DFT results

Within r2SCAN+rVV10 with independent particles and HSE06's gap, zinc-blende CdTe (F-43m) (after r2SCAN+rVV10 structural relaxation) is found to have an electronic permittivity of 7.17. Measurements on CdTe (F-43m) find an electronic permittivity of 7.21 (sphalerite).
InI (Cmcm) was studied in r2SCAN+D3, where its electronic permittivity equals 8.89. Experiment gives it an electronic permittivity of 7.7.